crystal & symmetry & case & observed & functional & remark & result \\
\hline
cubic La3Pd8Sb4 & Fm-3m & - & - & DFT-r2SCAN & - & net spin moment 0.00 μ_B/atom \\
CaIr2P2 & I4/mmm & - & - & DFT-r2SCAN & - & B0 165 GPa \\
hexagonal Ta4GeC3(10-12) & P63/mmc & - & - & r2SCAN+rVV10 & - & surface energy σ 2.50 J/m2 \\
Be2AlSi3O5N3 & Pm & - & - & DFT-r2SCAN & - & ρ_calc 3.03 g/cm3; energy relative to competing phases 84 meV per atom; E_coh per atom 6.18 eV/atom \\
orthorhombic CsAgCuVTe4 & Pna21 & - & - & r2SCAN+rVV10 & - & volume per atom 32.2 Å³/atom \\
hexagonal Co3Be4B2 & P-62m & - & - & DFT-r2SCAN & - & volume per atom 8.0 Å³/atom \\
monoclinic As2Te2Se & P21 & - & - & DFT-HSE06 & - & calculated minimum vertical gap between the valence and conduction bands 1.20 eV \\
tetragonal CuBe2BS4 & I-42m & temperature: 300 & - & DFT-HSE06 & - & HSE06 BTE lattice thermal conductivity κL in the best-conducting direction at 300 K 22.31 W/(m·K); mean phonon thermal conductivity κph at 300 K for isotopically pure material (Boltzmann transport, HSE06) 21.66 W/(m·K); proportion of heat-carrying phonon scattering due to 4-phonon interactions at 300 K (Peierls-Boltzmann equation, HSE06 hybrid functional) 6.0 %; phonon MFP at 50% of cumulative κL at 300 K from the HSE06 Boltzmann transport equation 202.4 nm; a-axis lattice thermal conductivity at 300 K (BTE, HSE06) 20.72 W/(m·K); lattice thermal conductivity along the b axis at 300 K from the Boltzmann transport equation with HSE06 20.72 W/(m·K) \\
KZnAlS3 & Cc & - & - & r2SCAN, for one domain at 0 K & - & absolute c-axis piezoelectric strain coefficient d33 2.3 pC/N \\
orthorhombic HoYRu2B4 & Pmn21 & - & - & DFT-r2SCAN & - & ρ_calc 8.39 g/cm3; energy relative to competing phases 2 meV per atom; N(EF) 0.62 per eV per atom \\
tetragonal Sr2Y3N3H4 & I4/mmm & - & - & DFT-r2SCAN & - & shear modulus G 69 GPa; Young's modulus (Y) 164 GPa \\
CsReO4 & F-43m & - & - & PBE0 & without LO-TO splitting & maximum zone-center phonon frequency (no LO-TO splitting) 1033 cm^-1 \\
monoclinic RuBe3 & P21/c & - & - & DFT-r2SCAN & - & volume per atom 9.0 Å³/atom \\
monoclinic Cs2HgSiTe4 & C2 & - & - & r2SCAN+rVV10, harmonic & - & lowest Γ-point optical phonon frequency (r2SCAN, negative if imaginary) 14 cm^-1; ω_max(Γ) (r2SCAN, no LO-TO splitting) 351 cm^-1; lowest r2SCAN phonon frequency at zone-boundary points q = G/2 (negative if imaginary) 8 cm^-1; frequency of the most unstable phonon mode from r2SCAN (negative, or 0 if all modes are stable) 0 cm^-1; highest lattice vibrational frequency from the r2SCAN meta-GGA 361 cm^-1; mode-averaged phonon frequency ω_avg from the r2SCAN meta-GGA 102 cm^-1 \\
cubic La6In2B(331) & Fm-3m & - & - & DFT-r2SCAN & - & surface energy σ 0.82 J/m2 \\
In2ZrSe3 & P21/m & - & - & r2SCAN+rVV10 & - & shear modulus G 12 GPa; Young's modulus (Y) 30 GPa \\
tetragonal InSn3As & P-42m & - & - & r2SCAN+rVV10 & - & ρ_calc 5.63 g/cm3; energy relative to competing phases 38 meV per atom; E_coh per atom 3.30 eV/atom; N(EF) 0.04 per eV per atom \\
monoclinic Tl2Zn3Te4 & C2/c & - & - & DFT-r2SCAN & - & volume per atom 29.4 Å³/atom \\
rhombohedral Zn3InAlO6 & R3m & - & - & r2SCAN, quasi-harmonic to first order & - & αV/3 at 300 K (r2SCAN) 5.2 ppm/K; mean αL (r²SCAN, 300–1000 K) 6.7 ppm/K; average Grüneisen parameter at 300 K (r2SCAN) 0.93; r2SCAN thermal pressure coefficient at 300 K 2.58 MPa/K \\
rhombohedral NiPtO2 & R-3m & - & - & r2SCAN+U & - & net spin moment 0.25 μ_B/atom \\
cubic Li2PdSi & F-43m & spin-orbit: if heavy & - & DFT-r2SCAN & - & 300 K resistivity of 8-nm-wide square nanowires from r2SCAN, corrected for spin-orbit interaction where applicable 19.2 uOhm cm \\
trigonal SbSe & P-3m1 & - & - & r2SCAN with spin-orbit coupling & - & E_inv (r2SCAN, negative for inverted bands) -0.35 eV \\
Mn2NiAl2B2 & Cmmm & - & - & DFT-r2SCAN & - & largest atomic magnetic moment 2.34 Bohr magnetons; μ_0M_s 0.00 T; magnitude of the spin polarisation of the Fermi-level density of states 0.00 %; energy by which FM order is favored over the best competing order -123 meV per magnetic atom \\
tetragonal NaFe2V3O8 & P43212 & - & - & r2SCAN+U & - & volume per atom 10.8 Å³/atom \\
orthorhombic NiBeSi & Pnma & - & - & DFT-r2SCAN & - & volume per atom 10.1 Å³/atom \\
orthorhombic LaMnO3 & Pnma & - & ordered moment = 3.7 μB (for Mn) & DFT-r2SCAN & - & largest atomic magnetic moment 3.39 Bohr magnetons; μ_0M_s 0.78 T; magnitude of the spin polarisation of the Fermi-level density of states 100 %; energy by which FM order is favored over the best competing order 30 meV per magnetic atom \\
NaAg3Bi2Ni4V6O24 & I212121 & - & - & r2SCAN+U & the magnetic order is undecided & net spin moment 0.00 μ_B/atom \\
tetragonal Y5Ir2Bi & I4/mcm & - & - & DFT-r2SCAN & - & calculated electronic band gap 0.00 eV \\
Ag2ZnI4 & I-4 & - & - & DFT-r2SCAN & - & heat of formation -0.48 eV/atom \\
Sc4Ge2O4Te & C2/c & no spin & - & DFT-r2SCAN & - & ρ_calc 4.83 g/cm3; E_coh per atom 6.02 eV/atom; N(EF) 0.109 per eV per atom \\
orthorhombic Rb2HfO3 & Cmc21 & - & - & r2SCAN0 & - & static dielectric constant κ 5.9 \\
tetragonal ZnIn2Te4 & I-4 & - & - & r2SCAN+rVV10 & - & volume per atom 33.4 Å³/atom \\